{"compound": "GdZnTl", "space_group": "P6_3/mmc", "method": "DFT-r2SCAN", "absolute value of eQV_zz/h at the zinc nucleus [MHz]": 13.9, "max. NQR freq. (Zn) [MHz]": 4.16, "Tl-site Vzz [×10²¹ V/m²]": 19.6, "EFG asymmetry parameter η at the Tl site": 0.00}
{"compound": "K4PaTa3O12", "space_group": "Im-3m", "method": "r2SCAN shifted to the HSE06 gap", "absorption threshold for vertical transitions at α = 10 μm⁻¹ [eV]": 4.99, "direct absorption coefficient at 589 nm [per μm]": 0.00, "ideal solar conversion efficiency of a 0.5 micron thick PV cell without phonon-assisted absorption [%]": 0.0}
{"compound": "Ce2ONSe", "space_group": "P3m1", "method": "DFT-r2SCAN", "average volume of cerium atoms by Bader partitioning [Å3]": 18.2, "average volume of oxygen atoms by Bader partitioning [Å3]": 13.4, "average volume of nitrogen atoms by Bader partitioning [Å3]": 15.8, "average volume of selenium atoms by Bader partitioning [Å3]": 30.3}
{"compound": "Na5TlF6", "space_group": "C2/m", "method": "r2SCAN shifted to the HSE06 gap", "absorption threshold for vertical transitions at α = 1 μm⁻¹ [eV]": 5.59, "calculated absorption onset relative to the band gap [eV]": 0.16, "absorption threshold for vertical transitions at α = 10 μm⁻¹ [eV]": 5.93, "direct absorption coefficient at 589 nm [per μm]": 0.00, "ideal solar conversion efficiency of a 0.5 micron thick PV cell without phonon-assisted absorption [%]": 0.0}
{"compound": "NbRuPt2", "space_group": "P4/mmm", "system": "99Ru Mössbauer spectrum", "method": "DFT-r2SCAN", "ruthenium isomer shift referenced to metallic ruthenium [mm/s]": -0.27, "Ru quadrupole coupling constant [mm/s]": -0.19, "Ru-site Vzz [×10²¹ V/m²]": -2.41, "EFG asymmetry parameter η at the Ru site": 0.00}
{"compound": "TiCoIrZn", "space_group": "F-43m", "method": "DFT-r2SCAN", "total DOS at the Fermi energy calculated with SOC [per eV per atom]": 0.27, "cohesive energy including spin-orbit coupling [eV/atom]": 4.83}
{"compound": "CrHfSnO6", "space_group": "P-31c", "system": "119Sn Mössbauer spectrum", "method": "DFT-r2SCAN", "δ(Sn) relative to CaSnO3 or SnO2 [mm/s]": 0.06, "tin quadrupole splitting Δ [mm/s]": 0.00, "Sn-site Vzz [×10²¹ V/m²]": 0.048, "EFG asymmetry parameter η at the Sn site": 0.00}
{"compound": "MgRhPtSn", "space_group": "I-4m2", "method": "DFT-r2SCAN", "Sn 5p PDOS per atom integrated over occupied states": 3.0, "occupied Sn 5p band centre relative to EF [eV]": -4.56}
{"compound": "AgPdGaF6", "space_group": "P4_2nm", "method": "DFT-r2SCAN", "ab-plane hole mass [m_e]": 4.5}
{"compound": "Nd4N2Se3", "space_group": "C2/c", "method": "DFT-r2SCAN", "elastic shear modulus [GPa]": 34.9, "elastic modulus [GPa]": 89.8, "Poisson's ratio (μ)": 0.29, "theoretical density [g/cc]": 6.43, "B [GPa]": 69.3, "universal anisotropy index A^U": 0.51}
{"compound": "BaCo2S3", "space_group": "Cmcm", "method": "DFT-r2SCAN", "average cobalt spin moment with its induced spin polarisation included [μB]": 2.47}
{"compound": "C17H13F3O2S", "space_group": "P-1", "method": "r2SCAN+rVV10", "V/N [Å³/atom]": 10.4}
{"compound": "MnCr2AsO8", "space_group": "Cmmm", "method": "r2SCAN+U", "solar absorptance αs (opaque) [%]": 80, "luminous transmittance of a 10 nm thick film [%]": 82, "hyperbolic bandwidth [eV]": 0.00, "mean imaginary dielectric constant ε₂ due to interband transitions at wavelengths of 800 to 2500 nm": 3.0}
{"compound": "BaPdNpO6", "space_group": "P-31c", "method": "DFT-r2SCAN", "electron effective mass [m_e]": 5.30}
{"compound": "Sc6Rh5Ga", "space_group": "Immm", "method": "DFT-r2SCAN", "wavelength of the reflectance dip [nm]": 480, "reflectance at the dip [%]": 29}
{"compound": "Mn2Pd4GaSn", "space_group": "R-3m", "method": "DFT-r2SCAN", "CIELAB lightness L*": 72, "a* coordinate in CIELAB color space": 9, "color parameter b*": 9, "chroma in the CIE L*a*b* colour space": 13}
{"compound": "La2RhSn8", "space_group": "P4/mmm", "method": "DFT-r2SCAN", "product of resistivity and electron mean free path along the least favourable axis [×10⁻¹⁶ Ω m²]": 33.5}
{"compound": "V5W4Fe", "space_group": "P4/mmm", "method": "DFT-r2SCAN", "total DOS at the Fermi energy calculated with SOC [per eV per atom]": 0.56, "cohesive energy including spin-orbit coupling [eV/atom]": 5.88}
{"compound": "Ba3Ag2Al4", "space_group": "C2/m", "method": "DFT-r2SCAN", "unscreened intraband plasma energy [eV]": 2.48, "minimum Drude plasma frequency over polarization directions [eV]": 1.78, "energy of the lowest-lying plasmon [eV]": 9.34, "solar absorptance αs (opaque) [%]": 49, "luminous transmittance of a 10 nm thick film [%]": 32, "hyperbolic bandwidth [eV]": 0.00}
{"compound": "PtCuAuZn", "space_group": "Pmmm", "method": "DFT-r2SCAN", "formation enthalpy [eV/atom]": -0.32}
{"compound": "C7H8MnO7", "space_group": "P3221", "method": "r2SCAN+rVV10", "formation enthalpy [eV/atom]": -0.78}
{"compound": "Ba6SbAs2P", "space_group": "P2_1/c", "method": "r2SCAN+rVV10", "splitting of the top two valence bands [eV]": 0.00}
{"compound": "ScNiPdAl", "space_group": "F-43m", "method": "DFT-r2SCAN", "wavelength of the reflectance dip [nm]": 540, "reflectance at the dip [%]": 37}
{"compound": "NiSeO3", "space_group": "Pnma", "method": "r2SCAN+U", "Ni 3d PDOS per atom integrated over occupied states": 8.2, "mean energy of the filled nickel 3d states measured from the valence band edge [eV]": -3.01, "Se 4p PDOS per atom integrated over occupied states": 2.1, "mean energy of the filled selenium 4p states measured from the valence band edge [eV]": -5.19, "O 2p PDOS per atom integrated over occupied states": 5.0, "mean energy of the filled oxygen 2p states measured from the valence band edge [eV]": -3.36}
{"compound": "Na3LiNp3Se8", "space_group": "R-3m", "method": "r2SCAN+rVV10", "Np–Se nearest-neighbor distance [Å]": 2.80, "Li–Se nearest-neighbor distance [Å]": 2.87, "Na–Se nearest-neighbor distance [Å]": 2.94}
{"compound": "BaAg6In12", "space_group": "R-3m", "method": "DFT-r2SCAN", "absorption cross section per unit volume of a small sphere in water from 400 to 700 nm [μm²/μm³]": 9.4, "absorption cross section per unit volume of a small sphere in water from 700 to 1350 nm [μm²/μm³]": 1.8}
{"compound": "C12H14CuN4O4", "space_group": "P2_1", "method": "r2SCAN+rVV10", "Pugh's ratio B/G": 2.82, "longitudinal speed of sound [km/s]": 3.62, "shear wave velocity [km/s]": 1.78, "mean sound speed [km/s]": 1.99, "T_Debye [K]": 281, "lower limit of lattice thermal conductivity [W/(m K)]": 0.89}
{"compound": "MgMnRhCu", "space_group": "I-4m2", "method": "DFT-r2SCAN", "interband ε2 at 3 eV": 12, "interband ε2 at 5 eV": 6.9}
{"compound": "LaRhSn3", "space_group": "P2/m", "method": "DFT-r2SCAN", "calculated band-gap energy [eV]": 0.00}
{"compound": "Sr4AgF10", "space_group": "R-3m", "method": "DFT-HSE06", "calculated minimum direct band gap [eV]": 1.94}
{"compound": "Ra4NiRe2O12", "space_group": "R-3m", "method": "r2SCAN+U", "electron effective mass in the ab plane [m_e]": 1.6, "electron mass parallel to the c-axis [m_e]": 7.9}
{"compound": "K2CoCl2F2", "space_group": "C2/m", "method": "r2SCAN+U", "saturation magnetic polarisation Js [T]": 0.24}